anatase cell of 16 TiO2 units with 2 Ga and 1 Mo occupying Ti positions, lowest-energy arrangement identified, zero stress, space group P-4m2 by GGA-PBEsol (remark: not checked against measurements) -> lowest optical phonon frequency ω(Γ) for the 48-atom cell with no LO-TO correction 65 cm⁻¹, frequency of the hardest optical Γ mode in the 48-atom cell with no LO-TO correction 823 cm⁻¹
BaSnO3 (perovskite), biaxially strained (001) film, ε = -3%, space group I4/mcm by GGA-PBEsol (remark: not checked against measurements) -> lowest optical phonon frequency ω(Γ) for the 20-atom cell with no LO-TO correction 91 cm⁻¹, frequency of the hardest optical Γ mode in the 20-atom cell with no LO-TO correction 780 cm⁻¹
Hf-alloyed SrTiO3 perovskite with 7 Hf on the Ti sublattice per 8 formula units, single quasirandom supercell with P-1 symmetry at zero stress by GGA-PBEsol (remark: not checked against measurements) -> lowest optical phonon frequency ω(Γ) for the 40-atom cell with no LO-TO correction 67 cm⁻¹, frequency of the hardest optical Γ mode in the 40-atom cell with no LO-TO correction 820 cm⁻¹
SrTiO3 (perovskite), (001) film at +3% biaxial strain, space group Ima2 by GGA-PBEsol (remark: not checked against measurements) -> lowest optical phonon frequency ω(Γ) for the 20-atom cell with no LO-TO correction 65 cm⁻¹, frequency of the hardest optical Γ mode in the 20-atom cell with no LO-TO correction 802 cm⁻¹
rutile TiO2 with 1 Mg for Ti and 1 O vacancy in 8 formula units, lowest arrangement found, (110) film at 0% biaxial strain, space group Cm by GGA-PBEsol (remark: not checked against measurements; for one orientation of the dopants) -> lowest optical phonon frequency ω(Γ) for the 23-atom cell with no LO-TO correction 32 cm⁻¹, frequency of the hardest optical Γ mode in the 23-atom cell with no LO-TO correction 846 cm⁻¹
anatase TiO2 with 1 Ga for Ti and 1 V for Ti in 8 formula units, lowest arrangement found, stress-free, space group P-42m by GGA-PBEsol (remark: not checked against measurements) -> lowest optical phonon frequency ω(Γ) for the 24-atom cell with no LO-TO correction 60 cm⁻¹, frequency of the hardest optical Γ mode in the 24-atom cell with no LO-TO correction 819 cm⁻¹
La-substituted SrTiO3 perovskite (2 La replacing Sr, 1 Sr vacancy, 4-f.u. cell), lowest arrangement found, stress-free, space group Amm2 by GGA-PBEsol (remark: not checked against measurements) -> lowest optical phonon frequency ω(Γ) for the 19-atom cell with no LO-TO correction 35 cm⁻¹, frequency of the hardest optical Γ mode in the 19-atom cell with no LO-TO correction 825 cm⁻¹
Zr-alloyed SrTiO3 perovskite with 1 Zr on the Ti sublattice per 8 formula units, stress-free, space group R3 by GGA-PBEsol (remark: not checked against measurements) -> lowest optical phonon frequency ω(Γ) for the 40-atom cell with no LO-TO correction 61 cm⁻¹, frequency of the hardest optical Γ mode in the 40-atom cell with no LO-TO correction 825 cm⁻¹
anatase cell of 8 TiO2 units with 4 Al and 4 Sb occupying Ti positions, lowest-energy arrangement identified, zero stress, space group P2/c by GGA-PBEsol (remark: not checked against measurements) -> lowest optical phonon frequency ω(Γ) for the 24-atom cell with no LO-TO correction 82 cm⁻¹, frequency of the hardest optical Γ mode in the 24-atom cell with no LO-TO correction 832 cm⁻¹
perovskite (CaTiO3)_8 cell with Y occupying 1 and Nb occupying 1 of the Ti positions, lowest-energy configuration found, zero stress, space group P1 by GGA-PBEsol (remark: not checked against measurements) -> lowest optical phonon frequency ω(Γ) for the 40-atom cell with no LO-TO correction 58 cm⁻¹, frequency of the hardest optical Γ mode in the 40-atom cell with no LO-TO correction 801 cm⁻¹
anatase cell of 8 TiO2 units with 2 In and 2 Ta occupying Ti positions, lowest-energy arrangement identified, zero stress, space group P-1 by GGA-PBEsol (remark: not checked against measurements) -> lowest optical phonon frequency ω(Γ) for the 24-atom cell with no LO-TO correction 46 cm⁻¹, frequency of the hardest optical Γ mode in the 24-atom cell with no LO-TO correction 841 cm⁻¹
anatase TiO2 with 4 interstitial H and 1 Ti vacancy in 16 formula units, lowest-energy arrangement identified, zero stress, space group P-4 by GGA-PBEsol (remark: not checked against measurements) -> lowest optical phonon frequency ω(Γ) for the 51-atom cell with no LO-TO correction 70 cm⁻¹, frequency of the hardest optical Γ mode in the 51-atom cell with no LO-TO correction 2974 cm⁻¹
perovskite SrSnO3, (111) film at 0% biaxial strain, space group Pnma by GGA-PBEsol (remark: not checked against measurements) -> lowest optical phonon frequency ω(Γ) for the 20-atom cell with no LO-TO correction 94 cm⁻¹, frequency of the hardest optical Γ mode in the 20-atom cell with no LO-TO correction 711 cm⁻¹
anatase TiO2, (001) film at -2% biaxial strain, space group I41/amd by GGA-PBEsol (remark: not checked against measurements) -> lowest optical phonon frequency ω(Γ) for the 24-atom cell with no LO-TO correction 56 cm⁻¹, frequency of the hardest optical Γ mode in the 24-atom cell with no LO-TO correction 840 cm⁻¹
rutile-type TiO2 with 1 substitutional Al on the Ti sublattice and 1 interstitial H per 8-formula-unit cell, coherent epitaxial (110) film on RuO2, most stable of the arrangements tested, P1 structure by GGA-PBEsol (remark: not checked against measurements) -> lowest optical phonon frequency ω(Γ) for the 25-atom cell with no LO-TO correction 54 cm⁻¹, frequency of the hardest optical Γ mode in the 25-atom cell with no LO-TO correction 3175 cm⁻¹
Ca-alloyed SrTiO3 perovskite with 4 Ca on the Sr sublattice per 8 formula units, pseudomorphic (110) film on SrRuO3, one SQS supercell, P1 symmetry by GGA-PBEsol (remark: not checked against measurements; functionals give different space groups; for one orientation of the dopants) -> lowest optical phonon frequency ω(Γ) for the 40-atom cell with no LO-TO correction 46 cm⁻¹, frequency of the hardest optical Γ mode in the 40-atom cell with no LO-TO correction 802 cm⁻¹